the reaction of the SiO₂ model cluster Si(OSiH₃)₃-OSiH₃ with HF₂⁻ and NH₄⁺ in water that breaks the Si–O bond (microsolvated by 3 additional H2O, c(preassociated etchant) = 1 mol/L, competing associative path, not the lowest path found) was studied in ωB97M-V/SMD//B3LYP-D4 (remark: this method missed its lab check), where its Gibbs energy barrier at 25 °C (largest rise from the reactants or any minimum reached first) equals 62.7 kJ/mol.
Within DD-PBE0 on HSE06 geometries, substitutional Zr on the Al site neighboring substitutional Si on the Al site in corundum (Al₂O₃) (spin-1/2 center with charge +1 and roughly C1 symmetry) (remark: this charge is never the stable one) is found to have a net spin on all the Al atoms of 0.04 electrons, a net spin on all the O atoms of 0.26 electrons, a net spin on all the Si atoms of 0.01 electrons and a net spin on all the Zr atoms of 0.69 electrons.
Within r²SCAN+rVV10, the etch step (*Ge)(*Si)(*SiH)GeH + HF(g) → (*Si)(*SiH)GeHF + *GeH (HF breaking the Ge-Ge back bond) on (2×1)-reconstructed Si₀.₅Ge₀.₅(100) surface with each dimer atom terminated by one hydrogen atom (reactive Ge (initial bond lengths to H, Si, Si, Ge of 1.54, 2.40, 2.46, 2.44 Å), scission of the 2.44 Å bond, 1.22 nm² supercell) (remark: not checked against measurements; one random arrangement of the alloy) is found to have an adsorption energy before reaction (negative if bound) of -0.23 eV and a reaction energy (from the separated reactants to the product) of 0.46 eV.
Within r²SCAN-D4/SMD//B3LYP-D4, the aqueous cleavage of the Si-O bond of Si-OH at a corner of the cube Si8O12, whose other corners bear H (a cluster model of SiO2) by HF (3 further explicit waters, etchant at 1 mol/L, associative path) (remark: this method missed its lab check) is found to have a Gibbs energy barrier at 25 °C (largest rise from the reactants or any minimum reached first) of 53.2 kJ/mol and a log10 of the Eyring rate per bond in s⁻¹ (25 °C, 1 mol/L of etchant) of 3.5.
Within r²SCAN+rVV10, acetic acid adsorbed on α-cristobalite SiO2(101) with 4.9 Si-H per nm² (adsorbed without dissociation, 0.61/nm²) (remark: at best metastable, as a reacted form is lower in r2SCAN+rVV10) is found to have a shortest hydrogen bond (O-H···O, from the adsorbate's H to the acceptor) of 1.99 Å, a largest change in C-O bond length on adsorption of -0.007 Å, a largest change in O-H bond length on adsorption of 0.007 Å and a largest change in C-C bond length on adsorption of -0.001 Å.
the reaction of NbCl₃I₂ with HI to form NbCl₂I₃ and HCl in the gas phase was studied in ωB97X-D3(BJ), where its Nb-Cl distance (reacting bond in the first reactant) equals 2.26 Å, its Nb-Cl Mayer bond order (reacting bond in the first reactant) equals 1.14, its Hirshfeld charge on the Nb in the first reactant equals 0.61 e, its H-I distance (reacting bond in the second reactant) equals 1.61 Å and its H-I Mayer bond order (reacting bond in the second reactant) equals 0.99.
Within PBE0-D3(BJ)/SMD//B3LYP-D4, the aqueous cleavage of the Si-Si bond of Si(OH)3-SiH2CH3 (a cluster model of carbon-doped silicon) by F⁻ (1 M etchant, 3 more waters treated explicitly, associative channel) (remark: this method missed its lab check; the change with temperature is unreliable) is found to have a log10 of the Eyring rate per bond in s⁻¹ (80 °C, 1 mol/L of etchant) of -0.4.
Within r²SCAN ΔSCF on HSE06 geometries, a Si atom (bonded to 1 O at 1.64 Å, 1 P at 2.33 Å and 2 Si at 2.33 to 2.35 Å; bonded to the added P; 0.7 Å into the Si0.75Ge0.25 from the Si0.75Ge0.25/SiO2 interface at the channel's lower face) at a Si dangling bond (backed by two Ge and one Si) with P in place of the Si (charge 0; 0.5 Å into the Si0.75Ge0.25 from the Si0.75Ge0.25/SiO2 interface at the channel's lower face) in a stack of HfO₂/SiO₂ gate stack on Si₀.₇₅Ge₀.₂₅(001) biaxially strained to Si (remark: atoms' shifts narrowly missed their lab check; one small model of the interface; the alloy is an ordered stand-in; the frozen core made Si's shifts 12% too large in test molecules) is found to have a core-level Si 2p binding-energy shift (relative to the same atom without the defect) of 0.17 eV.
Within HISS, O-site Cl in amorphous Ga-Zn mixed oxide ([Ga]:[Zn] = 1:5) (in place of an O atom that had two Ga neighbors at 1.80 and 1.82 Å and one Zn neighbor at 1.96 Å) (remark: a learned potential made the glass; not checked against measurements; one site in one model; includes a lasting rearrangement of the glass) is found to have a reaction energy of filling the O vacancy (negative if favourable) (from ½Cl2, charge 0 when empty and +1 when filled, Fermi level at the conduction band minimum) of -1.55 eV and a reaction energy of filling the O vacancy (negative if favourable) (from ½Cl2, charge +2 when empty and +1 when filled, Fermi level at the conduction band minimum) of -4.05 eV.
Within HISS, the H interstitial neighboring substitutional In on the Hf site in monoclinic HfO₂ in P2₁/c (overall spin moment 1 μB when the defect charge is -1, 0 μB when it is -2, metastable arrangement when it is -2) (remark: one charge is never the lowest (negative U); a lower electronic state was found; the pair isn't bound at some charges; the host also self-traps holes; such values missed their lab check) is found to have an emission width at 0 K (hole capture at charge -2) of 0.50 eV.
chd adsorbed on Ru(0001) precovered with 1.3 dmpd per nm² (1.59 nm² cell, chd: 1,3-cyclohexadiene, dmpd: 2,4-dimethylpentadienyl) was studied in r²SCAN+rVV10//rev-vdW-DF2 (remark: the same calculation in rev-vdW-DF2 missed its lab check on clean surfaces), where its adsorption energy (negative if bound) equals -2.47 eV.
Substitutional Cd on the Ti site in TiSi in Pnma was studied in r²SCAN, where its Bader charge of Cd equals 0.28 e, its magnetic moment of Cd equals 0 μB, its relaxation volume equals 7.5 Å³, its shortest Cd-Si distance equals 2.57 Å and its shortest Cd-Ti distance equals 3.10 Å.
Within DLPNO-CCSD(T)/CBS//B3LYP-D4 plus ωB97M-V/SMD solvation, the solution-phase reaction CH₃C(O)OOH + Si(OH)₃(Si(GeH₃)(SiH₃)₂) → CH₃COOH + Si(OH)₃(OSi(GeH₃)(SiH₃)₂) (solvent: water) (un-ionized molecules at 1 M in pure water, without explicit solvation) (remark: checked against only a few measurements) is found to have a Gibbs energy of reaction at 25 °C of -523.2 kJ/mol.
A C atom (in C10H10ClHf; bonded to H, 2 C and Hf; one of 10 alike) of reacted HfCp2Cl2 (split into C10H10ClHf (on O) and Cl (on Zr)) on hydroxylated (1̄11) face of monoclinic-phase ZrO₂ bearing 4.5 bridging OH groups per square nanometer (surface coverage 0.75 nm⁻²) was studied in PBEsol ΔSCF on r²SCAN+rVV10 geometries (remark: its lab check passed, but had no case like this; other products may be lower), where its core-level C 1s binding energy (from the vacuum level of the adsorbate-free surface, calibrated to one measured line) equals 289.98 eV.
An O atom (bonded to 1 In and 2 Ga; 2.65 Å from the defect) at an O vacancy (charge +2; the missing O was bonded to 1 In, 1 Ga and 1 Zn; nearest metals Zn at 2.3 Å, In at 2.4 Å, Ga at 2.6 Å, In at 3.0 Å and In at 3.2 Å) in amorphous oxide with a metal composition of In:Ga:Zn = 2:3:1 was studied in r²SCAN (remark: such values missed their lab check; a learned potential made the glass; includes a lasting rearrangement of the glass; the sign means little, as η is near 1), where its quadrupole coupling C_Q of ¹⁷O equals 4.29 MHz and its field-gradient asymmetry η equals 0.91.
K migration by the vacancy mechanism in VN in P-6m2 (on V's site, paired with a vacancy of V, rich limits set by the pure elements or spontaneous vacancies, ignoring other compounds) was studied in RPBE on r²SCAN geometries (remark: the same calculation in r2SCAN missed its lab check; a structure wasn't relaxed in its final electronic state; diffusion in real samples may be far faster), where its activation energy of diffusion with equilibrium vacancies (V-rich) equals 5.66 eV and its activation energy of diffusion with equilibrium vacancies (N-rich) equals 3.71 eV.
CC(O)CHC(CF2)O adsorbed on Al/Cu-terminated θ-CuAl2(101) was studied in RPBE//rev-vdW-DF2 (remark: the same calculation in rev-vdW-DF2 missed its lab check), where its formation energy (against CH4(g), H2O(g), HF(g) and H2(g)) equals 10.01 eV.
Within PBEsol, the Pt interstitial in 4H-SiC (4H structure, charge-neutral) (remark: from a small supercell, whose images affect the defect strongly) is found to have a distance from Pt to Si (the 4th nearest Si) of 2.49 Å and a stretching force constant between Pt and Si (the 4th nearest Si) of 4.7 eV/Å².
Within PBE0-D3(BJ)//ωB97X-D3(BJ) (ωB97X-V for some structures), an intermediate of the gas-phase reaction Mo(N(CH3)2)4 + cyclo[OSiH2OSiH2] → Mo(OSiH2OSiH2N(CH3)2)(N(CH3)2)3 (singlet, with both the old and the new bonds; second reactant: a molecular model of a siloxane ring of two Si; surface modeled: silica) (remark: not checked against measurements) is found to have an enthalpy at 298 K relative to the separated reactants of -77.2 kJ/mol.
Within HSE06, Zr on Mg's site in MgO in Fm-3m (charge +1, spin 1/2, about D4h symmetry, nucleus: O with 5 Mg at 2.06 to 2.14 Å and 1 Zr at 2.18 Å, 2.18 Å from the atom with the most spin, mean of 4 alike) is found to have an isotropic ¹⁷O hyperfine coupling a of -0.54 MHz, an axial ¹⁷O hyperfine coupling b (A∥ = a + 2b) of -6.88 MHz, a quadrupole coupling eQVzz/h of ¹⁷O of -0.86 MHz, a field-gradient asymmetry η of 0.74, a net spin on the atom (in its Voronoi cell) of 0.060 electrons and a net p spin on the atom (in its PAW sphere) of 0.020 electrons.
An In atom (bonded to 6 O; 3.67 Å from the defect) at interstitial H (charge +1; as a hydroxyl; nearest metals In at 2.6 Å, In at 2.7 Å, In at 2.8 Å, In at 2.9 Å and In at 3.0 Å) in amorphous In-Zn oxide (In:Zn = 2:1) was studied in r²SCAN (remark: such values missed their lab check, which had only other elements; a learned potential made the glass), where its quadrupole coupling C_Q of ¹¹⁵In equals 279 MHz and its field-gradient asymmetry η equals 0.82.
Within HISS, an O vacancy with added H near the SiO₂/GaN(11̄00) interface (within non-crystalline SiO₂, 0.7 Å from interface no. 1) (remark: one site in one model; shallow levels aren't counted; the passivant doesn't stay bonded at the defect) is found to have a stable charge with the Fermi level at the VBM of GaN of 3 e and a stable charge with the Fermi level at the CBM of GaN of 1 e.
Substitutional W on the Hf site neighboring substitutional Al on the Zr site in ordered Hf₀.₅Zr₀.₅O₂ in Pc (polar orthorhombic phase, Hf and Zr in alternate (001) planes, charge 0, spin 1/2, about C1 symmetry, nucleus: Hf with 7 O at 2.06 to 2.30 Å, 3.44 Å from the atom with the most spin) was studied in DD-PBE0 on HSE06 geometries, where its net spin on the atom (in its Voronoi cell) equals 0.004 electrons.
Within G0W0@ωB97X-D3(BJ)//ωB97X-D3(BJ), gaseous H2NCH2CH2NH2 (name: ethylenediamine) is found to have a binding energy of occupied level 7 (counted from the highest, with levels of like energy grouped) of 16.9 eV, a binding energy of occupied level 8 (counted from the highest, with levels of like energy grouped) of 17.3 eV and a binding energy of occupied level 9 (counted from the highest, with levels of like energy grouped) of 19.9 eV.